crystal; case; theory; remark; result
Cu(110) (clean surface); "reaction HfCl4 → HfCl3* + Cl* at a full inhibitor layer of (dimethylamino)trimethylsilane (bound by SiMe3(NMe2) → SiC5H14N* + ½ H2; 1.9 per nm²), surface cell area 1.08 nm², p = 10 Pa"; transition-state theory on r2SCAN+rVV10; "not checked against measurements; from a constrained structure, not a true saddle; the inhibitors move aside, over an unknown barrier; with estimated vibrations"; "log10 of the prefactor of the reaction from the adsorbed state in s⁻¹ (250 °C) 13.1; log10 of the rate constant of the reaction from the adsorbed state in s⁻¹ (250 °C) 6.3"
amorphous Si3N4 surface with 4.3 F atoms and 4.3 NH groups per nm²; reaction N-H* + Ru(PhEt)(Et-chd) → N-Ru(PhEt)(Et-chd·H)* (Ru(PhEt)(Et-chd) = (1-ethyl-1,4-cyclohexadiene)(ethylbenzene)ruthenium), 1.16 nm² supercell; ωB97M-V//r2SCAN+rVV10; "r2SCAN+rVV10 missed its lab check on barriers; a lower path may exist; its edge-sharing tetrahedra may be unusually reactive; one patch of a glass that a learned potential made; the saddle may be that of another motion; the slab has a lower form"; transition-state energy (relative to the separated reactants) 0.88 eV
uncovered cubic TaN(100) in a distorted form; "reaction MoO2Cl2 → MoO2Cl* + Cl* at a full inhibitor layer of aniline (bound by aniline → C6H6N* + ½ H2; 3.9 per nm²), less one molecule per cell,, 1.54 nm² supercell"; rev-vdW-DF2//r2SCAN+rVV10; "not checked against measurements; its electronic state is in doubt; the ideal slab's distortion is peculiar to this cell"; reaction energy (from the separated reactants to the adsorbed products) -5.90 eV
Mo(110) (clean surface); "AlCl3 adsorbed on a full inhibitor layer of butanethiol (bound by BuSH → C4H9S* + ½ H2; 5.9 per nm²), less one molecule per cell,, 1.54 nm² supercell"; r2SCAN+rVV10; "not checked against measurements; it binds more strongly between the inhibitors"; molecular adsorption energy (negative if bound) -0.50 eV
TiN (100), bare; "reaction [C2H5S]* + Mo(CO)6 → [C2H5S]Mo(CO)5* + CO at a full inhibitor layer of diethyl sulfide (bound by Et2S → C2H5S* + C2H5*; 2.2 per nm²), less one molecule per cell,, surface cell area 1.78 nm², p = 10 Pa"; transition-state theory on optB88-vdW//r2SCAN+rVV10; "not checked against measurements; an unconfirmed saddle; with estimated vibrations"; "Arrhenius activation energy of the reaction from the adsorbed state (250 °C) 1.08 eV; log10 of the rate constant of the reaction from the adsorbed state in s⁻¹ (250 °C) 2.7; log10 of the reverse rate constant in s⁻¹ (250 °C) 6.8; log10 of the reaction probability per collision (250 °C) -6.0"
amorphous Al2O3 with 7.2 F per nm²; reaction Hf(OtBu)4 → Hf(OtBu)3* + OtBu* (Hf(OtBu)4 = tetrakis(tert-butoxo)hafnium), 2.22 nm² cell; r2SCAN+rVV10; "an unconfirmed saddle; one patch of a glass that a learned potential made; the slab has a lower form"; "Bader charge of the reacting Al atom at the transition state 2.60 e; Bader charge of the reacting Hf atom at the transition state 2.71 e"
ruthenium (0001) surface with an ordered (2×2) oxygen adlayer in hcp hollows at 1/4 monolayer coverage; "HfCl4 adsorbed on a full inhibitor layer of butanethiol (bound by BuSH → C4H9S* + ½ H2; 5.7 per nm²), less one molecule per cell,, 1.76 nm² supercell"; transition-state theory on optB88-vdW//r2SCAN+rVV10; "not checked against measurements; the reference layer relaxed to a lower form; with estimated vibrations"; "log10 of the rate constant of molecular desorption in s⁻¹ (150 °C) 11.7; log10 of the rate constant of molecular desorption in s⁻¹ (250 °C) 12.7"
amorphous HfO2 surface with an OH density of 6.7 nm⁻²; "HfCl4 adsorbed on a full inhibitor layer of isopropanol (bound by iPrOH + OH* → C3H7O* + H2O; 5.0 per nm²), surface cell area 1.19 nm², p = 10 Pa"; transition-state theory on rev-vdW-DF2//r2SCAN+rVV10; "not checked against measurements; one patch of a glass that a learned potential made; with estimated vibrations"; log10 of the equilibrium fractional coverage by the intact molecule, ignoring reactions (250 °C) -9.6
amorphous SiO2 surface with an OH density of 4.1 nm⁻²; "reaction C2H6ClSi* + H2 → C2H7ClSi + H* at a full inhibitor layer of dichlorodimethylsilane (bound by SiMe2Cl2 + H* → SiC2H6Cl* + HCl; 2.8 per nm²), surface cell area 1.45 nm², p = 10 Pa"; transition-state theory on optB88-vdW//r2SCAN+rVV10; "r2SCAN+rVV10 missed its lab check on layers' densities and losses; one patch of a glass that a learned potential made; the slab has a lower form"; "Arrhenius activation energy of the reaction from the adsorbed state (250 °C) 2.58 eV; log10 of the rate constant of the reaction from the adsorbed state in s⁻¹ (250 °C) -15.0; log10 of the reverse rate constant in s⁻¹ (250 °C) -2.3; log10 of the rate constant of desorption of the gaseous product in s⁻¹ (250 °C) 12.6; log10 of the reaction probability per collision (250 °C) -27.5"
Co(0001) (clean surface); "reaction [C4H9S]* + MoCl5 → Cl* + [C4H9S]MoCl4 at a full inhibitor layer of butanethiol (bound by BuSH → C4H9S* + ½ H2; 6.1 per nm²), surface cell area 1.47 nm², p = 10 Pa"; transition-state theory on rev-vdW-DF2//r2SCAN+rVV10; "not checked against measurements; a higher saddle may lie on the way; an inhibitor lifts off the surface, over an unknown barrier; from a constrained structure, not a true saddle; includes a rearrangement of the surface; the adsorbed precursor is ionized, so this holds only at about one per cell; the top may be a constrained point on the way into the layer; with estimated vibrations"; "Arrhenius activation energy of the reaction from the adsorbed state (400 °C) 2.96 eV; log10 of the rate constant of the reaction from the adsorbed state in s⁻¹ (400 °C) -10.0"
hydroxylated m-ZrO2(-111) with 4.5 bridging OH/nm²; reaction O-H* + Ru(acac)3 → O-Ru(acac)2* + Hacac (Ru(acac)3 = tris(acetylacetonato)ruthenium), surface cell area 1.33 nm², p = 10 Pa; transition-state theory on r2SCAN+rVV10; "this method missed its lab check on sticking probabilities; a lower, reacted state exists; crowded by its periodic images"; "Arrhenius activation energy of the reaction from the adsorbed state (250 °C) 0.82 eV; log10 of the prefactor of the reaction from the adsorbed state in s⁻¹ (250 °C) 12.4; log10 of the rate constant of the reaction from the adsorbed state in s⁻¹ (250 °C) 4.5; log10 of the reverse rate constant in s⁻¹ (250 °C) 4.3; log10 of the reaction probability per collision (250 °C) -4.1"
NH2- and H-passivated Si(100)-(2×1) with one of each on every dimer and the NH2 groups lined up on a single side of the row; "HfCl4 adsorbed on a full inhibitor layer of butanethiol (bound by BuSH + NH2* → C4H9S* + NH3; 3.4 per nm²), less one molecule per cell,, surface cell area 1.18 nm², p = 10 Pa"; transition-state theory on ωB97M-V//r2SCAN+rVV10; "not checked against measurements; with estimated vibrations"; log10 of the equilibrium fractional coverage by the intact molecule, ignoring reactions (250 °C) 0.0
Si0.5Ge0.5(100):OH,H with OH on Si and H on Ge in each dimer, alternating sides along the row; "reaction O-[C3H9Si]* + HfCl4 → O-HfCl3* + [C3H9Si]Cl at a full inhibitor layer of (dimethylamino)trimethylsilane (bound by SiMe3(NMe2) + H* → SiC3H9* + C2H7N; 3.3 per nm²), 1.22 nm² supercell"; optB88-vdW//r2SCAN+rVV10; "not checked against measurements; a higher saddle may lie on the way; one random arrangement of the alloy"; "transition-state energy (relative to the separated reactants) 2.26 eV; activation barrier (from the adsorbed state) 2.74 eV"
bare W(110); "reaction MoOF4 → MoF4* + O* at a full inhibitor layer of butanethiol (bound by BuSH → C4H9S* + ½ H2; 6.1 per nm²), 1.48 nm² cell"; rev-vdW-DF2//r2SCAN+rVV10; "not checked against measurements; from a constrained structure, not a true saddle; the inhibitors move aside, over an unknown barrier; the top may be a constrained point on the way into the layer"; "transition-state energy (relative to the separated reactants) 1.00 eV; shift of the transition-state energy by the inhibitor (inhibited less uninhibited surface, each at its best site) 4.59 eV"
model ruthenium native oxide, disordered RuO2 on Ru(0001), OH density 3.8 per nm²; "reaction C3H9Si* + H2O → C3H10OSi + H* at a full inhibitor layer of (dimethylamino)trimethylsilane (bound by SiMe3(NMe2) + H* → SiC3H9* + C2H7N; 2.5 per nm²), surface cell area 1.57 nm², p = 10 Pa"; transition-state theory on optB88-vdW//r2SCAN+rVV10; "r2SCAN+rVV10 missed its lab check on layers' densities and losses; a higher saddle may lie on the way; a lower path may exist; its electronic state is in doubt; one patch of a glass that a learned potential made; the loss may only thin the layer; with estimated vibrations"; "log10 of the net rate per site in s⁻¹, ignoring competing reactions (150 °C) -13.5; log10 of the net rate per site in s⁻¹, ignoring competing reactions (250 °C) -10.9; log10 of the net rate per site in s⁻¹, ignoring competing reactions (350 °C) -9.1; log10 of the net rate per site in s⁻¹, ignoring competing reactions (450 °C) -7.8"
Rh(111) (clean surface); "reaction [C6H5N]H* + Ru(EtCp)2 → [C6H5N]Ru(EtCp)* + EtCpH (Ru(EtCp)2 = bis(ethylcyclopentadienyl)ruthenium) at a full inhibitor layer of aniline (bound by aniline → C6H6N* + ½ H2; 3.0 per nm²), 0.99 nm² supercell"; optB88-vdW//r2SCAN+rVV10; "not checked against measurements; crowded by its periodic images; its electronic state is in doubt; r2SCAN+rVV10's magnetism here may be an artefact"; activation barrier (from the adsorbed state) 2.48 eV